Simulation summary

r2SCAN meta-GGA predicts that cubic ScRhSb (space group F-43m) has a bulk modulus of 123 GPa.
r2SCAN meta-GGA gives La2MnZn3Ge4 (space group P-4m2) a bulk modulus of 77 GPa.
r2SCAN meta-GGA predicts that tetragonal YMgGe (space group I4/mmm) has a bulk modulus of 71 GPa.
r2SCAN meta-GGA predicts that orthorhombic VRuIr2 (space group Ama2) has a bulk modulus of 333 GPa.
r2SCAN meta-GGA gives tetragonal Y5Ga2Ge (space group I4/mcm) a bulk modulus of 64 GPa.
r2SCAN meta-GGA gives monoclinic MgBe2S3 (space group Cc) a bulk modulus of 82 GPa.
r2SCAN+rVV10 predicts that NbNi2S3 (space group P21/m) has a bulk modulus of 49 GPa.
r2SCAN+rVV10 predicts that orthorhombic FeOTe (space group Pmma) has a bulk modulus of 100 GPa.
r2SCAN meta-GGA gives PtGeTe (space group P213) a bulk modulus of 121 GPa.
r2SCAN meta-GGA gives tetragonal Ta2Nb5V (space group I4/mmm) a bulk modulus of 168 GPa.
r2SCAN meta-GGA predicts that trigonal ordered HfAs0.75P0.25 (space group P-3m1) has a bulk modulus of 139 GPa.
r2SCAN meta-GGA predicts that orthorhombic Y3Sc2Zn3 (space group Immm) has a bulk modulus of 62 GPa.
r2SCAN meta-GGA predicts that Sc2CoP (space group Amm2) has a bulk modulus of 106 GPa.
Experimentally, PbSe (phase not stated) has a bulk modulus of 54.1 GPa (298 K, adiabatic). r2SCAN+rVV10 predicts that hexagonal PbSe (lead monoselenide) (space group P6_3mc) has a bulk modulus of 35 GPa.
r2SCAN+U predicts that Mg2MnTaO6 (space group P1) has a bulk modulus of 172 GPa.
r2SCAN meta-GGA gives BaLa3Au4 (space group Pm) a bulk modulus of 60 GPa.